First-principles data

## TaWS3Se (space group P3m1)
rVV10 results
formation energy from the elements: -0.9 eV per atom

## MnGa4 (space group Im-3m)
PBEsol results
formation energy from the elements: -0.2 eV per atom

## Sc2CoGa (space group P4/mmm)
WC results
formation energy from the elements: -0.5 eV per atom

## GaBN2 (space group Aem2)
rev-vdW-DF2 results
formation energy from the elements: -0.7 eV per atom

## La9Mn2Sn3 (space group P-3m1)
BLYP results
remark: doubtful: it includes the strain energy of another functional's geometry
formation energy from the elements: -0.3 eV per atom

## CaAu2Sn7 (space group I4/mmm)
r²SCAN+rVV10 results
formation energy from the elements: -0.1 eV per atom

## Ni2AuAgIn4 (space group P2/m)
BEEF-vdW results
formation energy from the elements: -0.1 eV per atom

## TaRhCoZn (space group I-4m2)
BLYP results
remark: doubtful: it includes the strain energy of another functional's geometry
formation energy from the elements: -0.3 eV per atom

## Mg2Au3Ag4 (space group C2/m)
HSE06 results
remark: doubtful: it includes the strain energy of another functional's geometry
formation energy from the elements: -0.3 eV per atom

## Mo3Au (space group Pm-3n)
MACE-MPA-0 (machine-learned potential) results
formation energy from the elements: 0.1 eV per atom

## SrCaCd2O4 (space group I4/mmm)
AM05 results
remark: doubtful: it includes the strain energy of another functional's geometry
formation energy from the elements: -1.8 eV per atom

## Hf8Ru3Pd (space group P4/mmm)
PET-OMat-S (machine-learned potential) results
formation energy from the elements: -0.5 eV per atom

## Fe2ZnSi (space group P4/mmm)
WC results
remark: doubtful: it includes the strain energy of another functional's geometry
formation energy from the elements: -0.2 eV per atom

## BeHg2Zn2Se5 (space group R3m)
PBEsol results
formation energy from the elements: -0.4 eV per atom

## Cs2SnCl3Br (space group I4mm)
MACE-MPA-0 (machine-learned potential) results
formation energy from the elements: -1.7 eV per atom

## MgY2Ag (space group Fm-3m)
PET-OMat-S (machine-learned potential) results
formation energy from the elements: -0.2 eV per atom

## Sc4ZnCuGa2 (space group P4/mmm)
r²SCAN-L results
remark: doubtful: it includes the strain energy of another functional's geometry
formation energy from the elements: -0.5 eV per atom

## Co3CuInSn (space group P3m1)
r²SCAN results
formation energy from the elements: 0.2 eV per atom

## SrCaMgSi7 (space group P-4m2)
PBEsol results
formation energy from the elements: -0.2 eV per atom

## Sc2InGaO6 (space group R-3), R-3 ordering, 33% unlike pairs
TPSS results
remark: doubtful: it includes the strain energy of another functional's geometry
formation energy from the elements: -2.6 eV per atom

## Ca3WO6 (space group Fm-3m)
PBEsol results
formation energy from the elements: -2.7 eV per atom
experimental value: Ca3WO6 (P21/c): formation enthalpy = -2933 kJ/mol (298 K)

## TiVCSi (space group P-3m1)
AM05 results
formation energy from the elements: -0.8 eV per atom

## RhCo (space group Pm-3m)
WC results
remark: doubtful: it includes the strain energy of another functional's geometry
formation energy from the elements: 0.2 eV per atom

## SnTaMoS6 (space group P3m1)
r²SCAN+rVV10 results
formation energy from the elements: -0.8 eV per atom